{"formula": "Ta4Nb2C3", "sg": "P3m1, trigonal", "xc": "r²SCAN-L", "remark": "doubtful: it includes the strain energy of another functional's geometry", "formation energy from the elements [eV/atom]": -0.64}
{"formula": "Ga2AlBSb4", "sg": "P-42m, tetragonal", "xc": "DFT (LDA)", "formation energy from the elements [eV/atom]": 0.08}
{"formula": "ScZr2MgN", "sg": "P4/mmm, tetragonal", "xc": "RPA@r²SCAN", "formation energy from the elements [eV/atom]": -0.78}
{"formula": "LaPtNiGa", "sg": "R3m, rhombohedral", "xc": "hybrid DFT (HSE06)", "formation energy from the elements [eV/atom]": -0.86}
{"formula": "CrGe2", "sg": "I4/mmm", "xc": "LAK", "formation energy from the elements [eV/atom]": 0.37}
{"formula": "ordered In0.25Al0.75P0.25Sb0.75", "sg": "R3m, rhombohedral", "xc": "DFT (LDA)", "formation energy from the elements [eV/atom]": -0.22}
{"formula": "Hf3VC2N2", "sg": "P4mm, tetragonal", "xc": "DFT (PBEsol)", "formation energy from the elements [eV/atom]": -1.22}
{"formula": "ZrNbCGa", "sg": "P-3m1, trigonal", "xc": "DFT (r2SCAN)", "formation energy from the elements [eV/atom]": -0.74}
{"formula": "Pd4InGaAl4", "sg": "C2/m", "xc": "PET-OMat-S (machine-learned potential)", "formation energy from the elements [eV/atom]": -0.63}
{"formula": "RbLiSO4", "sg": "F-43m", "xc": "DFT (PBEsol)", "formation energy from the elements [eV/atom]": -1.98}
{"formula": "KAuH2", "sg": "R-3m, rhombohedral", "xc": "hybrid DFT (HSE06)", "formation energy from the elements [eV/atom]": -0.25}
{"formula": "NaCa2AlS4", "sg": "I-42m, tetragonal", "xc": "DFT (PBEsol)", "formation energy from the elements [eV/atom]": -1.56}
{"formula": "CaMg2Pt2", "sg": "I4/mmm, tetragonal", "xc": "rMS-RPBEl", "formation energy from the elements [eV/atom]": -0.72}
{"formula": "ordered YTa0.5Nb0.5O4", "sg": "P2, monoclinic", "xc": "SOGGA11", "formation energy from the elements [eV/atom]": -2.88}
{"formula": "CuTiGe", "sg": "I4/mmm, tetragonal", "xc": "DFT (r2SCAN)", "formation energy from the elements [eV/atom]": -0.49}
{"formula": "SbAsP6", "sg": "R3, rhombohedral", "xc": "hybrid DFT (HSE06)", "formation energy from the elements [eV/atom]": 0.09}